1. α-cristobalite SiO2(101) with 4.9 single silanols per nm², C atom (in C6H18N3Zr; bonded to 3 H and N; one of 2 alike) of the adsorbed product of the step O-Zr(NEtMe)3* + NH3 → O-Zr(NH2)(NEtMe)2* + HNEtMe (earlier: Zr(NEtMe)4 binds at O-H and loses NEtMe as HNEtMe), coverage 0.61 per nm²: PBEsol ΔSCF on r2SCAN+rVV10 geometries (remark: not checked against measurements; the product may have lower forms) core-level C 1s binding-energy shift (relative to C bonded to 3 H and N in gaseous Zr(NEtMe)4, a mean over 4 such atoms) 0.03 eV
2. (0001)-oriented wurtzite-phase ZnO, surface-hydroxylated to 5.6 bridging OH groups/nm², C atom (in C4H10Ga; bonded to 2 H, C and Ga; one of 2 alike) of reacted GaEt3 (split into C4H10Ga (on O) and C2H5 (on Zn)), 0.92 nm⁻² coverage: r2SCAN ΔSCF on r2SCAN+rVV10 geometries (remark: not checked against measurements; the slab has an unscreened polarization field; other products may be lower) core-level C 1s binding-energy shift (relative to C bonded to 2 H, C and Ga in gaseous GaEt3) -2.68 eV, initial-state part of the C 1s shift (relative to C bonded to 2 H, C and Ga in gaseous GaEt3) -1.69 eV, final-state (screening) part of the C 1s shift (relative to C bonded to 2 H, C and Ga in gaseous GaEt3) -0.99 eV
3. amorphous Si3N4 with 4.3 F and 4.3 NH per nm², C atom (bonded to 3 H and Al; one of 2 alike) of intact adsorbed AlMe2Cl, coverage 0.86 per nm²: r2SCAN ΔSCF on r2SCAN+rVV10 geometries (remark: not checked against measurements; one small patch, and a learned potential made the glass; the surface is metastable, as it has a lower form) core-level C 1s binding-energy shift (relative to C bonded to 3 H and Al in gaseous AlMe2Cl) -2.20 eV, initial-state part of the C 1s shift (relative to C bonded to 3 H and Al in gaseous AlMe2Cl) -1.32 eV, final-state (screening) part of the C 1s shift (relative to C bonded to 3 H and Al in gaseous AlMe2Cl) -0.88 eV
4. amorphous InGaZnO4 with 6.9 OH per nm², C atom (in C8H18N2W; bonded to 3 H and C; one of 6 alike) of the adsorbed product of the step O-H* + O-W(NtBu)2(NMe2)* → (O)2W(NtBu)2* + HNMe2 (earlier: W(NtBu)2(NMe2)2 binds at O-H and loses NMe2 as HNMe2), coverage 0.86 per nm²: HSE06 ΔSCF on r2SCAN+rVV10 geometries (remark: not checked against measurements; one small patch, and a learned potential made the glass; the surface is metastable, as it has a lower form; the product may have lower forms) core-level C 1s binding-energy shift (relative to C bonded to 3 H and C in gaseous W(NtBu)2(NMe2)2) -0.14 eV
5. amorphous HfO2 bearing 6.7 OH groups per square nanometer, C atom (bonded to 3 H and Al) of intact adsorbed AlMeCl2, 0.84 nm⁻² coverage: r2SCAN ΔSCF on r2SCAN+rVV10 geometries (remark: not checked against measurements; one small patch, and a learned potential made the glass; partly dissociated, with a bond stretched by over 18%) core-level C 1s binding-energy shift (relative to C bonded to 3 H and Al in gaseous AlMeCl2) -2.86 eV, initial-state part of the C 1s shift (relative to C bonded to 3 H and Al in gaseous AlMeCl2) -1.94 eV, final-state (screening) part of the C 1s shift (relative to C bonded to 3 H and Al in gaseous AlMeCl2) -0.92 eV
6. clean Cu(111), C atom (in C11H10Co2O5; bonded to O and Co, and to Cu of the surface; C-O 1.16 Å, C-Co 1.76 Å, C-surface Cu 2.19 Å; one of 2 alike) of the adsorbed product of the step CCTBA → CO* + C11H10Co2O5* (CCTBA dissociates at its Co-C bond), 1.14 nm⁻² coverage: PBEsol ΔSCF on r2SCAN+rVV10 geometries (remark: not checked against measurements; the product may have lower forms) core-level C 1s binding-energy shift (relative to C bonded to O and Co in gaseous CCTBA, a mean over 6 such atoms, after adding the adsorbate-free surface's work function) -2.31 eV
7. clean W(110), C atom (bonded to 3 C and Ru, and to W of the surface) of intact adsorbed (2,4-dimethylpentadienyl)(ethylcyclopentadienyl)ruthenium, 0.88 nm⁻² coverage: PBEsol ΔSCF on r2SCAN+rVV10 geometries (remark: not checked against measurements; partly dissociated, with a bond stretched by over 18%) core-level C 1s binding-energy shift (relative to C bonded to 3 C and Ru in gaseous Ru(EtCp)(dmpd), 1.43, 1.43, 1.50 and 2.15 Å from its heavy neighbours, after adding the adsorbate-free surface's work function) -0.34 eV
8. bare TiN(100) surface, C atom (in C6H18HfN3; bonded to 3 H and N; one of 6 alike) of the adsorbed product of the step Hf(NMe2)4 → Hf(NMe2)3* + NMe2*, 0.86 nm⁻² coverage: RPBE ΔSCF on r2SCAN+rVV10 geometries (remark: not checked against measurements; the program warned about the relaxation's electronic state; the product may have lower forms; the hole is probably overscreened in this small cell) core-level C 1s binding-energy shift (relative to C bonded to 3 H and N in gaseous Hf(NMe2)4, a mean over 8 such atoms, after adding the adsorbate-free surface's work function) -1.63 eV
9. pristine surface of amorphous Al2O3, C atom (bonded to 3 H and C; one of 2 alike) of intact adsorbed ZnEt2, 0.90 nm⁻² coverage: HSE06 ΔSCF on r2SCAN+rVV10 geometries (remark: not checked against measurements; one small patch, and a learned potential made the glass; at best metastable, as a reacted form is lower; a bond of the surface opens) core-level C 1s binding-energy shift (relative to C bonded to 3 H and C in gaseous ZnEt2) -0.66 eV
10. In2O3(111) (bixbyite, clean surface), C atom (bonded to H, N and C; one of 2 alike) of intact adsorbed pyridine, 0.56 nm⁻² coverage: PBEsol ΔSCF on r2SCAN+rVV10 geometries (remark: not checked against measurements; less sure, as electrons probably drifted into a level that the hole pulls down) core-level C 1s binding-energy shift (relative to C bonded to H, N and C in gaseous pyridine) -0.03 eV
11. bare Ru(0001), C atom (bonded to 2 H, N and C; C-N 1.45 Å, C-C 1.53 Å) of intact adsorbed Zr(NEtMe)4, coverage 0.63 per nm²: RPBE ΔSCF on r2SCAN+rVV10 geometries (remark: not checked against measurements; the hole is probably overscreened in this small cell; a charge-transfer final state, so the main line may lie higher) core-level C 1s binding-energy shift (relative to C bonded to 2 H, N and C in gaseous Zr(NEtMe)4, after adding the adsorbate-free surface's work function) 0.22 eV
12. clean (100) surface of germanium with p(2×2) ordering of buckled dimers, C atom (in C6H18N3Zr; bonded to 3 H and N; C-N 1.47 Å) of the adsorbed product of the step Zr(NMe2)4 → Zr(NMe2)3* + NMe2*, 0.78 nm⁻² coverage: r2SCAN ΔSCF on r2SCAN+rVV10 geometries (remark: not checked against measurements; the product may have lower forms) core-level C 1s binding-energy shift (relative to C bonded to 3 H and N in gaseous Zr(NMe2)4, a mean over 8 such atoms) 0.05 eV, initial-state part of the C 1s shift (relative to C bonded to 3 H and N in gaseous Zr(NMe2)4, a mean over 8 such atoms) 1.99 eV, final-state (screening) part of the C 1s shift (relative to C bonded to 3 H and N in gaseous Zr(NMe2)4, a mean over 8 such atoms) -1.94 eV
13. clean Ta(110), C atom (in C2H5; bonded to 2 H and C, and to 3 Ta of the surface) of reacted GaEt3 (split into C2H5Ga (on Ta), C2H5 (on Ta), C2H4 (on Ta) and H (on Ta)), 0.81 nm⁻² coverage: RPBE ΔSCF on r2SCAN+rVV10 geometries (remark: not checked against measurements; other products may be lower) core-level C 1s binding-energy shift (relative to C bonded to 2 H, C and Ga in gaseous GaEt3, after adding the adsorbate-free surface's work function) -0.04 eV
14. bare zinc-blende ZnS(110), C atom (bonded to H and 2 C) of intact adsorbed acetylacetone (enol), coverage 0.82 per nm²: PBEsol ΔSCF on r2SCAN+rVV10 geometries (remark: not checked against measurements; less sure, as electrons probably drifted into a level that the hole pulls down) core-level C 1s binding-energy shift (relative to C bonded to H and 2 C in gaseous Hacac) 0.32 eV
15. adsorbate-free (111) surface of CoSi2 with Si/Co/Si as its top three atomic layers, C atom (bonded to N and 2 C; one of 2 alike) of intact adsorbed benzotriazole, 0.91 nm⁻² coverage: RPBE ΔSCF on r2SCAN+rVV10 geometries (remark: not checked against measurements) core-level C 1s binding-energy shift (relative to C bonded to N and 2 C in gaseous benzotriazole, a mean over 2 such atoms, after adding the adsorbate-free surface's work function) -0.30 eV
16. bare Ir(111), C atom (bonded to 3 H and N; one of 8 alike) of intact adsorbed Hf(NMe2)4, coverage 0.98 per nm²: PBEsol ΔSCF on r2SCAN+rVV10 geometries (remark: not checked against measurements) core-level C 1s binding-energy shift (relative to C bonded to 3 H and N in gaseous Hf(NMe2)4, a mean over 8 such atoms, after adding the adsorbate-free surface's work function) -0.65 eV
17. bare Co(0001), C atom (bonded to 3 H and C; one of 2 alike) of intact adsorbed iPrOH, coverage 1.19 per nm²: RPBE ΔSCF on r2SCAN+rVV10 geometries (remark: not checked against measurements; the hole is probably overscreened in this small cell) core-level C 1s binding-energy shift (relative to C bonded to 3 H and C in gaseous iPrOH, a mean over 2 such atoms, after adding the adsorbate-free surface's work function) -0.95 eV
18. MgO(111) after surface hydroxylation, with 13.1 OH/nm² in bridging positions, C atom (bonded to 2 F, and to O of the surface) of intact adsorbed CF2, 1.09 nm⁻² coverage: HSE06 ΔSCF on r2SCAN+rVV10 geometries (remark: not checked against measurements; at best metastable, as a reacted form is lower) core-level C 1s binding-energy shift (relative to C bonded to 2 F in gaseous CF2) -6.87 eV
19. pristine NiSi(010) in the Pnma setting with b as the smallest lattice parameter, C atom (bonded to 3 C and O) of intact adsorbed tBuOH, 0.89 nm⁻² coverage: r2SCAN ΔSCF on r2SCAN+rVV10 geometries (remark: not checked against measurements; the thin slab distorts; the surface is metastable, as it has a lower form) core-level C 1s binding-energy shift (relative to C bonded to O and 3 C in gaseous tBuOH, after adding the adsorbate-free surface's work function) -0.07 eV, initial-state part of the C 1s shift (relative to C bonded to O and 3 C in gaseous tBuOH, after adding the adsorbate-free surface's work function) 2.12 eV, final-state (screening) part of the C 1s shift (relative to C bonded to O and 3 C in gaseous tBuOH, after adding the adsorbate-free surface's work function) -2.19 eV
20. monoclinic HfO2(001) slab confined between the (001) faces of two Ti3AlC electrodes, C atom (bonded to 5 Ti at 2.01 to 2.13 Å; 2.1 Å from the defect's centre; 2.0 Å into the electrode from the electrode's outer plane) at a Ti vacancy (in the electrode's outer plane) in a stack: LAK ΔSCF on r2SCAN geometries (remark: atoms' shifts narrowly missed their lab check; one small model of the interface; atoms move off their sites; the stack's own moments are left out) core-level C 1s binding-energy shift (relative to the same atom without the defect) -0.34 eV
21. 4H-SiC (P63mc), S on C's site next to Si on C's site, 4H polytype, charge 0, on the C site with 4 Si at 1.88 to 1.90 Å and the C site with 4 Si at 1.89 Å, atom: C with 4 Si at 1.84 to 1.90 Å, 3.2 Å from the defect: PBEsol ΔSCF on r2SCAN geometries (remark: such values missed their lab check) core-level C 1s binding-energy shift (relative to the same site in the perfect crystal) 0.28 eV, core-level C 1s binding-energy shift (relative to the mean over C's sites in the perfect crystal) 0.25 eV
22. chlorine-passivated Si0.5Ge0.5(100)-2×1 surface (one Cl on each dimer atom), C atom (in C2H5; bonded to 2 H and C, and to Ge of the surface) of reacted ZnEt2 (split into C2H5ClZn (with Cl from the slab, on Cl) and C2H5 (on Ge)), 0.82 nm⁻² coverage: r2SCAN ΔSCF on r2SCAN+rVV10 geometries (remark: not checked against measurements; one random arrangement of the alloy; other products may be lower) core-level C 1s binding-energy shift (relative to C bonded to 2 H, C and Zn in gaseous ZnEt2) 0.02 eV, initial-state part of the C 1s shift (relative to C bonded to 2 H, C and Zn in gaseous ZnEt2) 2.03 eV, final-state (screening) part of the C 1s shift (relative to C bonded to 2 H, C and Zn in gaseous ZnEt2) -2.01 eV
23. clean Pt(111), C atom (bonded to 2 H, C and S) of intact adsorbed EtSH, 0.94 nm⁻² coverage: PBEsol ΔSCF on r2SCAN+rVV10 geometries (remark: not checked against measurements) core-level C 1s binding-energy shift (relative to C bonded to 2 H, C and S in gaseous EtSH, after adding the adsorbate-free surface's work function) -0.91 eV
24. hydrogen-terminated silicon (111) with one hydrogen atom on each outermost silicon atom, C atom (in C3H7O; bonded to 3 H and C; one of 2 alike) of reacted acetone (turned into C3H7O (with H from the slab, on Si)), 0.87 nm⁻² coverage: r2SCAN ΔSCF on r2SCAN+rVV10 geometries (remark: not checked against measurements; other products may be lower) core-level C 1s binding-energy shift (relative to C bonded to 3 H and C in gaseous acetone) -1.66 eV, initial-state part of the C 1s shift (relative to C bonded to 3 H and C in gaseous acetone) -0.20 eV, final-state (screening) part of the C 1s shift (relative to C bonded to 3 H and C in gaseous acetone) -1.46 eV